First-principles data

O-vacancy defect near the interface between Si4O5N2 and Si(001) (at a depth of 4.3 Å in amorphous Si4O5N2 from interface 1, 2-fold coordinated by Si) was studied in HSE06 (remark: one site in one model; this method missed its lab check), where its effective Hubbard correlation energy U of the defect at charge +1 equals -2.10 eV.
A surface F atom (bonded to Al of the adsorbate; 0.7 Å below the adsorbate-free surface's top heavy atom) beside reacted AlMe2Cl (split into CH3AlClF (with F from the slab, on F) and CH3 (on Si)) on Si(100)-(2×1), with one F on each dimer atom (coverage 0.85 per nm²) was studied in r2SCAN on r2SCAN+rVV10 geometries (remark: other products may be lower), where its ground-state q_Bader(F) equals -0.87 e and its Bader atomic charge q(F) in the core-hole final state, hole charge counted equals -0.05 e.
F in an interstitial position (F_i) in wurtzite GaN [P63mc, #186] (total magnetic moment 1 μB for q = 0 and 0 μB for q = -1) was studied in DD-r2SCAN (remark: one charge is never the lowest (negative U)), where its (-/0) thermodynamic transition level above the valence band edge equals 0.96 eV and its (-/0) thermodynamic transition level below the conduction band edge equals 2.73 eV.
Lu1 Tl3 [Pm-3m, #221] (cell and coordinates from the r²SCAN meta-GGA) was studied in HSE06 + Boltzmann transport with a constant mean free path (remark: the same calculation in r2SCAN missed its lab check), where its 295 K ordinary Hall coeff. (low field, − for electrons, + for holes) equals -0.261 ×10⁻¹⁰ m³/C.
Within r2SCAN+rVV10, a 6-atom Ir cluster on bare W-terminated WC(0001) (most stable three-dimensional or standing geometry) is found to have a shortest intracluster Ir–Ir distance of 2.47 angstrom, a distance to the nearest surface W atom of 2.51 angstrom, a net Bader charge of the cluster of -3.28 e, a net Hirshfeld spin moment of the cluster of 0.0 μ_B and a cluster/support interaction energy with the isolated cluster kept at its adsorbed geometry (positive for attraction) of 24.18 eV.
CH3NCCH2 adsorbed on Sc/Si-terminated ScSi(010) (axes c < a < b) was studied in detailed balance with unit sticking on RPBE//rev-vdW-DF2 (remark: the same calculation in rev-vdW-DF2 missed its lab check on binding energies), where its base-10 logarithm of the desorption rate constant in s⁻¹ at 200 °C equals 1.7, its base-10 logarithm of the desorption rate constant in s⁻¹ at 300 °C equals 4.6 and its base-10 logarithm of the desorption rate constant in s⁻¹ at 400 °C equals 6.6.
A Ga atom (neighbours O at 1.85, 1.86 and 1.93 Å; H at 1.54 Å; nearest metal Ga at 2.86 Å; 1.54 Å from the defect) at interstitial H (charge -1; as H on metal; nearest metals Ga at 1.5 Å, Ga at 2.7 Å, In at 2.8 Å, Ga at 3.0 Å and Ga at 3.0 Å) in amorphous In-Ga-Zn-O (In:Ga:Zn = 1:2:1) was studied in LAK ΔSCF on r2SCAN geometries (remark: not checked against measurements; a learned potential made the glass; usually not the lowest form at this charge; includes a lasting rearrangement of the glass; without the cell's charged background, about 0.2 eV higher per unit of positive charge), where its Ga 2p binding energy relative to the average for gallium in the defect-free film equals -0.61 eV.
Within r2SCAN+rVV10, the reaction SiH3Cl(g) → SiH2Cl* + H* (dissociative adsorption) at the two atoms of one dimer (bare Ge and bare Ge) on clean Ge(001)-2×1 (2.56 nm² cell) (remark: this method missed its lab check on barriers) is found to have a surface reaction barrier from the adsorbed reactant, E_act of 0.41 eV, an ETS − E(separated reactants) of 0.04 eV, an activation energy for the back reaction of 1.68 eV and a max(Ej − Ei) over all states i and later states j of the reaction path of 0.41 eV.
the elementary step CH3C(CH2)OH* + * → CH3C(CH)OH* + H* on Ru(10-15) was studied in harmonic transition-state theory on RPBE//rev-vdW-DF2, where its log10 of the forward rate constant in s⁻¹ at 200 °C equals 7.7, its log10 of the forward rate constant in s⁻¹ at 300 °C equals 8.6, its log10 of the forward rate constant in s⁻¹ at 400 °C equals 9.2, its log10 of the backward rate constant in site⁻¹ s⁻¹ at 300 °C and unit coverages equals 7.0 and its log10 γ at 300 °C, γ = reaction probability per gas-surface collision equals -1.8.
Within DD-r2SCAN + one-dimensional multiphonon theory with HSE06 coupling, Y replacing Si (Y_Si) in β-Si3N4 (spin magnetic moments of 1 and 0 μB in charge states -2 and -3, respectively, metastable in charge state -2) (remark: one charge is never the lowest (negative U); the repulsion is overstated; such values missed their lab check badly, and real capture can be far faster) is found to have an electron trapping cross-section at 300 K, direct multiphonon mechanism, trap charge -2 before capture of 2.9e-20 cm².
Within ωB97X-D3(BJ), the reactant complex of the gas-phase oxidative addition Ir(MeCp) + HI → IrH(MeCp)I (triplet) is found to have a molar entropy at 298 K and 1 bar referenced to the isolated reactants of -138.2 J/(mol K), a net charge of the first reactant fragment from Hirshfeld population analysis of -0.20 e and a summed atomic spin populations Σρ_spin of the reactant 1 fragment of 1.88.
the aqueous conversion of [Fe(C2H8N2)2(H2O)2]³⁺ (octahedral, doublet, ligand bound by 4 amine N) to [Fe(C2H8N2)(C2H9N2)(OH)(H2O)2]³⁺ (octahedral, sextet, ligand bound by 3 amine N, protonated at amine N) (balanced by liquid water; ligand, in any protonation state: ethylenediamine) was studied in ωB97M-V/SMD//B3LYP-D4 with 12 explicit outer waters and a learned potential's vibrations (remark: not checked against measurements; unsure by about 10 kJ/mol), where its standard Gibbs energy change (ΔG°, 25 °C) equals 23.0 kJ mol⁻¹.
Within ωB97X-D3(BJ), the gas-phase reaction Zr(N(CH3)2)4 + cyclo[NHSiH2NHSiH2] → Zr(cyclo[NSiH2NHSiH2])(N(CH3)2)3 + HN(CH3)2 (second reactant: a molecular model of a silazane ring of two Si; surface modeled: silicon nitride) (remark: a structure keeps a stray imaginary mode) is found to have an activation entropy at 298 K and 1 bar relative to the separated reactants on the singlet surface of -198.1 J/(mol K) and a zero-point energy correction to the activation enthalpy from separated reactants (singlet pathway) of -0.3 kJ mol⁻¹.
MoCl5 adsorbed on a full inhibitor layer of (dimethylamino)trimethylsilane (bound by SiMe3(NMe2) + H* → SiC3H9* + C2H7N; 2.5 per nm²), less one molecule per cell, on amorphous HfO2 with 6.7 OH/nm² (supercell area 1.19 nm², p_gas = 10 Pa) was studied in transition-state theory on r2SCAN+rVV10 (remark: not checked against measurements; one patch of a glass that a learned potential made; with estimated vibrations), where its lg θeq for molecular adsorption at 400 °C, with no reactions considered equals 0.0.
the isolated neutral Zn–Xe diatomic system (most stable electronic state found, E = 0 for the dissociated atoms) was studied in scalar-relativistic LDA (remark: not checked against measurements), where its interatomic potential at 0.3 Å equals 9685.9 eV, its interatomic potential at 0.35 Å equals 6521.8 eV, its interatomic potential at 0.4 Å equals 4591.2 eV, its interatomic potential at 0.45 Å equals 3237.0 eV, its interatomic potential at 0.5 Å equals 2318.8 eV and its interatomic potential at 0.6 Å equals 1284.5 eV.
Interstitial Ru in Si2ON2 [Cmc21] was studied in HSE06, where its nearest-neighbor Ru-N distance (charge state +2) equals 2.15 angstrom, its nearest-neighbor Ru-N distance (charge state +1) equals 2.17 angstrom, its nearest-neighbor Ru-O distance (charge state 0) equals 2.11 angstrom, its nearest-neighbor Ru-N distance (charge state -1) equals 2.15 angstrom, its nearest-neighbor Ru-N distance (charge state -2) equals 2.13 angstrom and its nearest-neighbor Ru-N distance (charge state -3) equals 2.14 angstrom.
Within transition-state theory on r2SCAN+rVV10, the reaction C6H6N* + H2 → aniline + H* at a full inhibitor layer of aniline (bound by aniline → C6H6N* + ½ H2; 2.0 per nm²) on W(110) (clean surface) (supercell area 1.48 nm², p_gas = 10 Pa) (remark: this method missed its lab check on layers' densities and losses) is found to have an EA (Arrhenius) for volatile product desorption at 250 °C of 3.23 eV, a log10 of the pre-exponential factor for product desorption in s⁻¹ at 250 °C of 20.3 and a log10 of the desorption rate constant of the gaseous product in s⁻¹ at 250 °C of -10.8.
perovskite SrTiO3 with 6 Ti replaced by Hf in a supercell of 8 formula units (one SQS realization, zero-stress geometry, s.g. P21, a ≤ b ≤ c in pseudocubic notation) was studied in LDA (remark: not checked against measurements), where its unit-cell dimension a equals 3.991 angstrom, its b equals 3.995 angstrom, its lattice constant c equals 3.998 angstrom, its volume per f.u. equals 63.76 Å^3, its average cation–anion–cation bond angle between linked octahedra equals 158.6 degrees and its maximum absolute deviation of the lattice angles α, β, γ from 90° equals 0.1 degrees.
The reaction [CH3S]* + HfCl4 → Cl* + [CH3S]HfCl3 at a full inhibitor layer of methanethiol (bound by MeSH → CH3S* + ½ H2; 6.1 per nm²), less one molecule per cell, on Cu(111) (clean surface) (supercell area 1.48 nm², p_gas = 10 Pa) was studied in transition-state theory on optB88-vdW//r2SCAN+rVV10 (remark: not checked against measurements; no saddle was found; the products lie above the transition state; with estimated vibrations), where its log10 of the net turnover frequency in s⁻¹ at 150 °C, neglecting competing reactions equals -9.1, its log10 of the net turnover frequency in s⁻¹ at 250 °C, neglecting competing reactions equals -3.8 and its log10 of the net turnover frequency in s⁻¹ at 350 °C, neglecting competing reactions equals -0.4.
the isolated neutral Cl–Co diatomic system (most stable electronic state found, E = 0 for the dissociated atoms) was studied in scalar-relativistic ωB97M-V (remark: not checked against measurements), where its interatomic potential at 1.1 Å equals 36.68 eV, its interatomic potential at 1.2 Å equals 22.62 eV, its interatomic potential at 1.3 Å equals 13.36 eV, its interatomic potential at 1.4 Å equals 7.173 eV, its interatomic potential at 1.5 Å equals 2.965 eV and its interatomic potential at 1.6 Å equals 0.169 eV.
An H atom (of a hydroxyl; nearest O at 0.976 and 2.01 Å; its O has In at 2.27 Å (which has 5 O), In at 2.39 Å (6 O), In at 2.43 Å (6 O)) at interstitial H (charge +1; as a hydroxyl; nearest metals In at 2.4 Å, In at 2.5 Å, In at 2.6 Å, In at 2.8 Å and In at 3.3 Å) in non-crystalline In-Zn oxide of metal composition In:Zn = 5:1 was studied in LAK on r2SCAN geometries (remark: such values missed their lab check, which had only other elements; a learned potential made the glass), where its ²H quadrupole coupling C_Q (eQV_zz/h) equals 0.263 MHz and its quadrupolar asymmetry parameter ηQ equals 0.06.
Within HSE06-D3(BJ)//r2SCAN+rVV10, the etch step *GeF2 + HCl(g) → *GeF2-Cl + H (on 1 O) (HCl splitting its H-Cl bond) on fluorinated rutile GeO2(110), with 5.6 terminal F and 5.6 bridging F per nm² (at a site with one Ge that starts bonded to O at 1.84, O at 1.84, O at 1.86, O at 1.86, F at 1.92 and F at 1.92 Å, 1.07 nm² cell) (remark: not checked against measurements; other bonds change too; sensitive to the slab's thickness; the product isn't quite the equation's) is found to have an energy barrier for the reverse reaction of 0.42 eV.
Within HSE06 on r2SCAN+rVV10 geometries, an α-In2Se3-type monolayer of Ga2S3 (at +2% biaxial strain, in a form with sixfold metals and the middle anion centred (AbCaB), on the polar form's lattice) (remark: not checked against measurements) is found to have a total energy referenced to the polar state of 589.27 meV per 5-atom cell.
Within r2SCAN, the 60 Ga atoms in non-crystalline In-Ga oxide of metal composition In:Ga = 1:5 (defect-free, melt-quenched sample 1) (remark: such values missed their lab check; a learned potential made the glass) is found to have a mean abs(C_Q) of Ga-71 over all sites of 16.3 MHz, an average magnitude of C_Q(⁷¹Ga) for the 31 Ga atoms bonded to 4 O of 16.6 MHz, an average magnitude of C_Q(⁷¹Ga) for the 25 Ga atoms bonded to 5 O of 16.6 MHz and an average magnitude of C_Q(⁷¹Ga) for the 4 Ga atoms bonded to 6 O of 11.3 MHz.